Calculated properties

monoclinic copper germanium sulfide, V_Ge center, at the chemical potential limit most favorable to the defect; r2SCAN with HSE06 band edges; formation energy with Fermi level at valence band top (charge -1) 3.88 eV; formation energy with Fermi level at valence band top (charge -2) 4.25 eV; formation energy with Fermi level at valence band top (charge -3) 5.21 eV; formation energy with Fermi level at valence band top (charge -4) 7.08 eV